First-principles data

Crystal  Symmetry  Case  Method  Electron affinity [eV]
Rb3Nb2Br9  P63/mmc  (10-10) surface, ending in Br over half a plane of Rb and 4 Br, from the bulk band edges  hybrid DFT (HSE06)  3.66
SnB4O7  Pmn21  (100) surface, ending in B over 2 O, from the bulk band edges  hybrid DFT (HSE06)  2.59
Cu2Ga2Se3S  C2, No. 5  (001)-oriented surface, Cu-terminated, with Se beneath, from the bulk band edges  DFT (r2SCAN)  4.28
LiMn2O4  C2/m  (110) surface, ending in Li over 3 O, from the bulk band edges  r²SCAN+U  5.01
La2BiCuS5  Pnma, No. 62  (101)-oriented surface, LaS-terminated, with Bi beneath, from the bulk band edges  hybrid DFT (HSE06)  3.84
MnInF3  P-1, No. 2  (010)-oriented surface, terminated by 2 F, with Mn beneath, from the bulk band edges  r²SCAN+U+rVV10  2.83
CsLuCdTe3  Cmcm, No. 63  (021)-oriented surface, terminated by half a plane of Lu, with Te beneath, from the bulk band edges  r²SCAN+rVV10  2.28
α-PbO2-type germanium dioxide  Pbcn, No. 60  (010)-oriented surface, terminated by 2 O, with Ge beneath, from the bulk band edges  DFT (r2SCAN)  5.46
As2Se2S  C2/m, No. 12  (201)-oriented surface, Se-terminated, with S beneath, from the bulk band edges  r²SCAN+rVV10  4.59
KNiPO4·H2O  Pmn2_1, No. 31  (110)-oriented surface, H-terminated, with O and O beneath, from the bulk band edges  r²SCAN+U  1.35
Cu4CdZnSn2S8  P-42m, No. 111  (001)-oriented surface, terminated by half a plane of Cu, with 2 S and CdSn beneath, from the bulk band edges  hybrid DFT (HSE06)  4.39
pseudowollastonite (CaSiO3)  C2/c  (010) surface, ending in Ca4Si2O10 over 2 Si, from the bulk band edges  hybrid DFT (HSE06)  1.02
Tutton's salt K2Fe(SO4)2·6H2O  -  (10-2)-oriented surface, terminated by half a plane of H, with half a plane of H and H beneath, from the bulk band edges  r²SCAN+U  0.92
Ba3In4O9  R32, No. 155  (02-27)-oriented surface, terminated by BaIn2O3 (out of Ba3In4O7), with O beneath, from the bulk band edges  hybrid DFT (HSE06)  2.38
Ag2InBSe4  I-4  (101) surface, ending in Se over B, Se and In, from the bulk band edges  hybrid DFT (HSE06)  4.60
magnesium hafnate  R3c, No. 161  (11-20)-oriented surface, terminated by half a plane of O, with O, half a plane of O and Mg2Hf2 beneath, from the bulk band edges  hybrid DFT (HSE06)  1.33
Hf3SiO8  P-43m, No. 215  (100)-oriented surface, terminated by 2 O, with 2 Hf beneath, from the bulk band edges  hybrid DFT (HSE06)  2.79
C10H12MnN2O6  C2/c, No. 15  (010)-oriented surface, terminated by 2 H (out of O2H2), with 2 O (out of O2H2) and 2 H beneath, from the bulk band edges  hybrid DFT (HSE06)  1.51
Ca2YW2O8(AsO4)  I4_1/a, No. 88  (116)-oriented surface, O-terminated, with O, O and O beneath, from the bulk band edges  hybrid DFT (HSE06)  3.31
Co2V2O5(SeO3)2  P2_1/m, No. 11  (10-2)-oriented surface, terminated by 2 O (out of V2O2), with O, 2 V (out of V2O2), 4 O, Co2O, Se, O, O2Se, O2Se, O, Se, Co2O, 4 O and V2O2 beneath, from the bulk band edges  r²SCAN+U  5.88
CaCu2S2  P-3m1, No. 164  (10-11)-oriented surface, Cu-terminated, with S beneath, from the bulk band edges  hybrid DFT (HSE06)  2.10
calcium cyanamide  Pnma, No. 62  (100)-oriented surface, N-terminated, with C beneath, from the bulk band edges  DFT (r2SCAN)  0.95
cupric oxide  P4_2/mmc, No. 131  (112)-oriented surface, CuO-terminated, with CuO beneath, from the bulk band edges  hybrid DFT (HSE06)  3.11
sodium orthothioborate  C2/c, No. 15  (001)-oriented surface, terminated by half a plane of Na, with BS3 beneath, from the bulk band edges  DFT (r2SCAN)  1.03
bismuth oxysulfide  Pnnm, No. 58  (100)-oriented surface, O-terminated, with Bi and S beneath, from the bulk band edges  DFT (r2SCAN)  3.92
gamma-orthorhombic boron  -  (001)-oriented surface, B-terminated, with B and 3 B beneath, from the bulk band edges  DFT (r2SCAN)  3.31
β-hafnium molybdate  -  (001)-oriented surface, O-terminated, with O and O beneath, from the bulk band edges  DFT (r2SCAN)  5.11
SrIrTeO6  P312, No. 149  (10-11)-oriented surface, terminated by 2 O, with Ir beneath, from the bulk band edges  DFT (r2SCAN)  4.60
LiGe2N3  Cmc2_1, No. 36  (010)-oriented surface, LiGe2N2-terminated, with N beneath, from the bulk band edges  DFT (r2SCAN)  2.75
BaLaAuTe2S  Cmcm, No. 63  (011)-oriented surface, Au-terminated, with Te beneath, from the bulk band edges  hybrid DFT (HSE06)  4.01
LaCuTeS  P21/c  (010) surface, ending in S over Cu, from the bulk band edges  hybrid DFT (HSE06)  4.46
La2Mn2O3Se2  I4/mmm, No. 139  (101)-oriented surface, La-terminated, with O beneath, from the bulk band edges  hybrid DFT (HSE06)  1.04